rev-vdW-DF2 run on atomic S on the Si-terminated C54-TiSi2(111) surface, axes a < b < c, 1.5 S atoms/nm², most stable site (remark: the clean surface is partly reconstructed) finished: smallest of the three sulfur vibration frequencies in the rigid-lattice approximation = 169 cm^-1, intermediate frequency among the three frozen-host vibrational modes of the sulfur atom = 223 cm^-1, S local vibrational mode (LVM) frequency, highest of three, host frozen = 341 cm^-1
rev-vdW-DF2 run on subsurface interstitial S under the Al-terminated RuAl(100) surface, 1.4 S atoms/nm², most stable site 2.15 to 4.3 Å deep finished: smallest of the three sulfur vibration frequencies in the rigid-lattice approximation = 418 cm^-1, intermediate frequency among the three frozen-host vibrational modes of the sulfur atom = 418 cm^-1, S local vibrational mode (LVM) frequency, highest of three, host frozen = 454 cm^-1
rev-vdW-DF2 run on transition state for S diffusion into Rh(111), S coverage 1.8 atoms/nm², between the most stable subsurface sites at depths of up to 2.15 Å and 2.15–4.3 Å (remark: rough, as the saddle is mainly a motion of other atoms; the saddle leads to a state with a displaced host atom) finished: frequency ν of the softer of the two S vibrations perpendicular to the diffusion path, host held fixed = 312 cm^-1, frequency ν of the stiffer of the two S vibrations perpendicular to the diffusion path, host held fixed = 410 cm^-1